Q: What does ωB97M-V/SMD//B3LYP-D4 give for the third transition state in the aqueous cleavage of the Si-N bond of Si(OSiH3)(NH2)2-NHSiH3 (a cluster model of silicon oxynitride) by OH⁻ (3 further explicit waters, etchant at 1 mol/L, associative path; at this point: Si-N breaks)?
A: The Si-N Wiberg bond order (bond to the leaving group) is 0.20, the intrinsic atomic orbital charge on the central Si is 1.78 e and the intrinsic atomic orbital charge on the leaving N is -0.99 e.

Task: estimate the ωB97M-V/SMD//B3LYP-D4 result for the second transition state in the aqueous cleavage of the Si-N bond of Si(NH2)2F-NHSiH3 (a cluster model of silicon nitride) by water (helped by H2PO4⁻) (3 further explicit waters, etchant at 1 mol/L, associative path; at this point: H transfer).
Answer: Si-N Wiberg bond order (bond to the leaving group) 0.78, intrinsic atomic orbital charge on the central Si 1.81 e and intrinsic atomic orbital charge on the leaving N -1.18 e

Q: What does ωB97M-V/SMD//B3LYP-D4 give for transition state 1 of the Si(NHSiH<sub>3</sub>)F<sub>2</sub>-NHSiH<sub>3</sub> + HF<sub>2</sub>⁻ reaction in water (Si-N cleavage, silicon nitride cluster model) (3 further explicit waters, etchant at 1 mol/L, associative path; at this point: Si-F forms)?
A: The Si-N Wiberg bond order (bond to the leaving group) is 0.82, the intrinsic atomic orbital charge on the central Si is 1.95 e, the intrinsic atomic orbital charge on the leaving N is -1.21 e and the Si-F Wiberg bond order (forming bond) is 0.06.

Q: What does ωB97M-V/SMD//B3LYP-D4 give for the third transition state in the aqueous cleavage of the Si-N bond of Si(OH)3-N(SiH3)2 (a cluster model of silicon nitride) by F⁻ (3 further explicit waters, etchant at 1 mol/L, associative path; at this point: Si-N breaks and H transfer)?
A: The Si-N Wiberg bond order (bond to the leaving group) is 0.23, the intrinsic atomic orbital charge on the central Si is 1.92 e and the intrinsic atomic orbital charge on the leaving N is -1.13 e.

Q: What does ωB97M-V/SMD//B3LYP-D4 give for the second transition state for cleavage of the Si–N bond in the SiBN cluster model Si(OH)<sub>3</sub>-NHBH<sub>2</sub> by OH⁻ in water (3 further explicit waters, etchant at 1 mol/L, associative path; at this point: Si-N breaks and H transfer)?
A: The Si-N Wiberg bond order (bond to the leaving group) is 0.17, the intrinsic atomic orbital charge on the central Si is 1.90 e and the intrinsic atomic orbital charge on the leaving N is -0.95 e.

Q: What does ωB97M-V/SMD//B3LYP-D4 give for the third intermediate in the aqueous cleavage of the Si-N bond of SiH(NH2)2-NHSiH3 (a cluster model of hydrogen-rich nitride or polysilazane) by water (helped by H3PO4) (3 further explicit waters, etchant at 1 mol/L, associative path; at this point: adduct)?
A: The Si-N Wiberg bond order (bond to the leaving group) is 0.66, the intrinsic atomic orbital charge on the central Si is 1.49 e and the intrinsic atomic orbital charge on the leaving N is -1.17 e.

Task: estimate the ωB97M-V/SMD//B3LYP-D4 result for the second transition state in the aqueous cleavage of the Si-N bond of Si(NH2)2-NH in the ring Si(NH2)2NH(SiH2NH) (a cluster model of silicon nitride) by acid hydrolysis with H3O⁺ (3 further explicit waters, etchant at 1 mol/L, associative path; at this point: H transfer).
Answer: Si-N Wiberg bond order (bond to the leaving group) 0.60, intrinsic atomic orbital charge on the central Si 1.72 e and intrinsic atomic orbital charge on the leaving N -1.18 e

Task: estimate the ωB97M-V/SMD//B3LYP-D4 result for the first intermediate of aqueous Si-N bond cleavage by H2O, assisted by HF, in Si(NHSiH<sub>3</sub>)<sub>2</sub>F-NHSiH<sub>3</sub> (silicon nitride cluster model) (3 further explicit waters, etchant at 1 mol/L, associative path; at this point: adduct).
Answer: Si-N Wiberg bond order (bond to the leaving group) 0.64, intrinsic atomic orbital charge on the central Si 1.77 e, intrinsic atomic orbital charge on the leaving N -1.09 e and Si-O Wiberg bond order (new bond) 0.41

Task: estimate the ωB97M-V/SMD//B3LYP-D4 result for intermediate IM1 of aqueous-phase Si–N cleavage by H<sub>2</sub>SO<sub>4</sub> in the Si3N4 model cluster Si(NH<sub>2</sub>)<sub>2</sub>(OH)-NHSiH<sub>3</sub> (3 further explicit waters, etchant at 1 mol/L, its parts already together, associative path; at this point: adduct).
Answer: Si-N Wiberg bond order (bond to the leaving group) 0.82, intrinsic atomic orbital charge on the central Si 1.79 e and intrinsic atomic orbital charge on the leaving N -1.18 e

Q: What does ωB97M-V/SMD//B3LYP-D4 give for the first transition state in the aqueous cleavage of the Si-N bond of Si(OH)2-NH in the ring Si(OH)2NH(SiH2NH) (a cluster model of silicon nitride) by acid hydrolysis with H3O⁺ (3 further explicit waters, etchant at 1 mol/L, associative path; at this point: Si-O forms)?
A: The Si-N Wiberg bond order (bond to the leaving group) is 0.79, the intrinsic atomic orbital charge on the central Si is 1.85 e, the intrinsic atomic orbital charge on the leaving N is -1.19 e and the Si-O Wiberg bond order (forming bond) is 0.12.

Task: estimate the ωB97M-V/SMD//B3LYP-D4 result for the seventh intermediate in the aqueous cleavage of the Si-N bond of Si(NH2)2F-NHSiH3 (a cluster model of silicon nitride) by F⁻ (6 further explicit waters, etchant at 1 mol/L, associative path; at this point: adduct).
Answer: Si-N Wiberg bond order (bond to the leaving group) 0.43, intrinsic atomic orbital charge on the central Si 1.83 e, intrinsic atomic orbital charge on the leaving N -0.96 e and Si-O Wiberg bond order (new bond) 0.76

Q: What does ωB97M-V/SMD//B3LYP-D4 give for the first intermediate in the aqueous cleavage of the Si-N bond of Si(OH)3-N(SiH3)2 (a cluster model of silicon nitride) by HF2⁻ with NH4⁺ (3 further explicit waters, etchant at 1 mol/L, its parts already together, associative path; at this point: adduct)?
A: The Si-N Wiberg bond order (bond to the leaving group) is 0.70, the intrinsic atomic orbital charge on the central Si is 1.86 e, the intrinsic atomic orbital charge on the leaving N is -1.33 e and the Si-F Wiberg bond order (new bond) is 0.46.

Q: What does ωB97M-V/SMD//B3LYP-D4 give for the fifth transition state in the aqueous cleavage of the Si-N bond of Si(NH2)(OH)2-NH2 (a cluster model of silicon nitride) by HF with H3O⁺ (3 further explicit waters, etchant at 1 mol/L, its parts already together, associative path; at this point: Si-N breaks and H transfer)?
A: The Si-N Wiberg bond order (bond to the leaving group) is 0.08, the intrinsic atomic orbital charge on the central Si is 1.99 e and the intrinsic atomic orbital charge on the leaving N is -0.86 e.

Task: estimate the ωB97M-V/SMD//B3LYP-D4 result for the first intermediate in the aqueous cleavage of the Si-N bond of SiF3-NHSiH3 (a cluster model of silicon nitride) by HF with HCl (3 further explicit waters, etchant at 1 mol/L, its parts already together, associative path; at this point: adduct).
Answer: Si-N Wiberg bond order (bond to the leaving group) 0.72, intrinsic atomic orbital charge on the central Si 2.01 e and intrinsic atomic orbital charge on the leaving N -1.17 e

Q: What does ωB97M-V/SMD//B3LYP-D4 give for the fourth transition state in the aqueous cleavage of the Si-N bond of Si(NH2)2F-NHSiH3 (a cluster model of silicon nitride) by H3PO4 (4 further explicit waters, etchant at 1 mol/L, associative path; at this point: H transfer)?
A: The Si-N Wiberg bond order (bond to the leaving group) is 0.67, the intrinsic atomic orbital charge on the central Si is 1.80 e and the intrinsic atomic orbital charge on the leaving N is -1.20 e.

Task: estimate the ωB97M-V/SMD//B3LYP-D4 result for the second transition state in the aqueous cleavage of the Si-N bond of Si(OH)3-NHCH3 (a cluster model of SiCN) by HF with H3O⁺ (3 further explicit waters, etchant at 1 mol/L, its parts already together, associative path; at this point: Si-N breaks and H transfer).
Answer: Si-N Wiberg bond order (bond to the leaving group) 0.09, intrinsic atomic orbital charge on the central Si 1.98 e and intrinsic atomic orbital charge on the leaving N -0.69 e

Q: What does ωB97M-V/SMD//B3LYP-D4 give for the intermediate in the aqueous cleavage of the Si-N bond of Si(NH2)2(OH)-NHSiH3 (a cluster model of silicon nitride) by OH⁻ (1 further explicit water, etchant at 1 mol/L, associative path; at this point: adduct)?
A: The Si-N Wiberg bond order (bond to the leaving group) is 0.71, the intrinsic atomic orbital charge on the central Si is 1.74 e and the intrinsic atomic orbital charge on the leaving N is -1.18 e.

Q: What does ωB97M-V/SMD//B3LYP-D4 give for the third intermediate in the aqueous cleavage of the Si-N bond of SiF3-NHSiH3 (a cluster model of silicon nitride) by NH2O⁻ (3 further explicit waters, etchant at 1 mol/L, associative path; at this point: adduct)?
A: The Si-N Wiberg bond order (bond to the leaving group) is 0.65, the intrinsic atomic orbital charge on the central Si is 1.90 e and the intrinsic atomic orbital charge on the leaving N is -1.20 e.

Q: What does ωB97M-V/SMD//B3LYP-D4 give for the fifth transition state in the aqueous cleavage of the Si-N bond of SiF3-N(SiH3)2 (a cluster model of silicon nitride) by water (helped by H2SO4) (3 further explicit waters, etchant at 1 mol/L, its parts already together, associative path; at this point: Si-N breaks)?
A: The Si-N Wiberg bond order (bond to the leaving group) is 0.16, the intrinsic atomic orbital charge on the central Si is 2.07 e and the intrinsic atomic orbital charge on the leaving N is -1.15 e.

Q: What does ωB97M-V/SMD//B3LYP-D4 give for the first transition state in the aqueous cleavage of the Si-N bond of Si(OH)2-NH in the ring Si(OH)2NH(SiH2NH)2 (a cluster model of silicon nitride) by OH⁻ (3 further explicit waters, etchant at 1 mol/L, associative path; at this point: Si-O forms)?
A: The Si-N Wiberg bond order (bond to the leaving group) is 0.69, the intrinsic atomic orbital charge on the central Si is 1.79 e, the intrinsic atomic orbital charge on the leaving N is -1.20 e and the Si-O Wiberg bond order (forming bond) is 0.22.

Task: estimate the ωB97M-V/SMD//B3LYP-D4 result for the third intermediate in the aqueous cleavage of the Si-N bond of Si(NH2)3-NHSiH3 (a cluster model of silicon nitride) by water (helped by NH4⁺) (3 further explicit waters, etchant at 1 mol/L, associative path; at this point: adduct).
Answer: Si-N Wiberg bond order (bond to the leaving group) 0.71, intrinsic atomic orbital charge on the central Si 1.73 e, intrinsic atomic orbital charge on the leaving N -1.20 e and Si-O Wiberg bond order (new bond) 0.87

Q: What does ωB97M-V/SMD//B3LYP-D4 give for the third intermediate in the aqueous cleavage of the Si-N bond of SiF3-N(SiH3)2 (a cluster model of silicon nitride) by HCl (3 further explicit waters, etchant at 1 mol/L, its parts already together, associative path; at this point: adduct)?
A: The Si-N Wiberg bond order (bond to the leaving group) is 0.42, the intrinsic atomic orbital charge on the central Si is 2.01 e, the intrinsic atomic orbital charge on the leaving N is -1.10 e and the Si-O Wiberg bond order (new bond) is 0.72.

Task: estimate the ωB97M-V/SMD//B3LYP-D4 result for the fourth intermediate in the aqueous cleavage of the Si-N bond of Si(NH2)F2-NHSiH3 (a cluster model of silicon nitride) by HF with H3O⁺ (3 further explicit waters, etchant at 1 mol/L, its parts already together, associative path; at this point: adduct).
Answer: Si-N Wiberg bond order (bond to the leaving group) 0.46, intrinsic atomic orbital charge on the central Si 1.92 e, intrinsic atomic orbital charge on the leaving N -0.93 e and Si-O Wiberg bond order (new bond) 0.55

Q: What does ωB97M-V/SMD//B3LYP-D4 give for the fifth intermediate in the aqueous cleavage of the Si-N bond of Si(NH2)3-NHSi(NH2)3 (a cluster model of silicon nitride) by acid hydrolysis with H3O⁺ (3 further explicit waters, etchant at 1 mol/L, associative path; at this point: adduct)?
A: The Si-N Wiberg bond order (bond to the leaving group) is 0.43, the intrinsic atomic orbital charge on the central Si is 1.73 e, the intrinsic atomic orbital charge on the leaving N is -0.94 e and the Si-O Wiberg bond order (new bond) is 0.73.

Task: estimate the ωB97M-V/SMD//B3LYP-D4 result for the first transition state in the aqueous cleavage of the Si-N bond of Si(NHSiH3)2(NH2)-NH2 (a cluster model of silicon nitride) by water (helped by H2PO4⁻) (3 further explicit waters, etchant at 1 mol/L, associative path; at this point: Si-O forms).
Answer: Si-N Wiberg bond order (bond to the leaving group) 0.52, intrinsic atomic orbital charge on the central Si 1.72 e, intrinsic atomic orbital charge on the leaving N -0.77 e and Si-O Wiberg bond order (forming bond) 0.25

Task: estimate the ωB97M-V/SMD//B3LYP-D4 result for the second intermediate (INT2) in Si-N bond cleavage by HF<sub>2</sub>⁻(aq) in silicon nitride represented by the cluster Si(NH<sub>2</sub>)(OH)<sub>2</sub>-NH<sub>2</sub> (3 further explicit waters, etchant at 1 mol/L, associative path; at this point: adduct).
Answer: Si-N Wiberg bond order (bond to the leaving group) 0.40, intrinsic atomic orbital charge on the central Si 1.86 e, intrinsic atomic orbital charge on the leaving N -0.77 e and Si-F Wiberg bond order (new bond) 0.48

Task: estimate the ωB97M-V/SMD//B3LYP-D4 result for the second transition state in the aqueous cleavage of the Si-N bond of Si(NH2)3-NHSiH3 (a cluster model of silicon nitride) by acetic acid (3 further explicit waters, etchant at 1 mol/L, associative path; at this point: 2 H transfers).
Answer: Si-N Wiberg bond order (bond to the leaving group) 0.66, intrinsic atomic orbital charge on the central Si 1.72 e and intrinsic atomic orbital charge on the leaving N -1.19 e

Q: What does ωB97M-V/SMD//B3LYP-D4 give for the first intermediate in the aqueous cleavage of the Si-N bond of Si(NH2)3-NHSi(CH3)3 (a cluster model of SiCN) by water (3 further explicit waters, in pure water, associative path; at this point: adduct)?
A: The Si-N Wiberg bond order (bond to the leaving group) is 0.76, the intrinsic atomic orbital charge on the central Si is 1.71 e, the intrinsic atomic orbital charge on the leaving N is -1.16 e and the Si-O Wiberg bond order (new bond) is 0.57.

Q: What does ωB97M-V/SMD//B3LYP-D4 give for intermediate IM1 of aqueous-phase Si–N cleavage by H<sub>3</sub>PO<sub>4</sub> in the Si3N4 model cluster Si(NH<sub>2</sub>)<sub>3</sub>-NHSi(NH<sub>2</sub>)<sub>3</sub> (3 further explicit waters, etchant at 1 mol/L, associative path; at this point: adduct)?
A: The Si-N Wiberg bond order (bond to the leaving group) is 0.73, the intrinsic atomic orbital charge on the central Si is 1.72 e, the intrinsic atomic orbital charge on the leaving N is -1.18 e and the Si-O Wiberg bond order (new bond) is 0.52.

Task: estimate the ωB97M-V/SMD//B3LYP-D4 result for the intermediate in the aqueous cleavage of the Si-N bond of Si(OH)3-N(SiH3)2 (a cluster model of silicon nitride) by NH2O⁻ (3 further explicit waters, etchant at 1 mol/L, associative path; at this point: adduct).
Answer: Si-N Wiberg bond order (bond to the leaving group) 0.68, intrinsic atomic orbital charge on the central Si 1.81 e and intrinsic atomic orbital charge on the leaving N -1.33 e

Task: estimate the ωB97M-V/SMD//B3LYP-D4 result for the fifth transition state in the aqueous cleavage of the Si-N bond of SiH(NH2)2-NHSiH3 (a cluster model of hydrogen-rich nitride or polysilazane) by H3PO4 (3 further explicit waters, etchant at 1 mol/L, associative path; at this point: Si-N breaks).
Answer: Si-N Wiberg bond order (bond to the leaving group) 0.15, intrinsic atomic orbital charge on the central Si 1.54 e and intrinsic atomic orbital charge on the leaving N -0.99 e

Q: What does ωB97M-V/SMD//B3LYP-D4 give for the sixth transition state in the aqueous cleavage of the Si-N bond of Si(NH2)2F-NHSiH3 (a cluster model of silicon nitride) by acid hydrolysis with H3O⁺ (3 further explicit waters, etchant at 1 mol/L, associative path; at this point: Si-N breaks)?
A: The Si-N Wiberg bond order (bond to the leaving group) is 0.09, the intrinsic atomic orbital charge on the central Si is 1.89 e and the intrinsic atomic orbital charge on the leaving N is -1.01 e.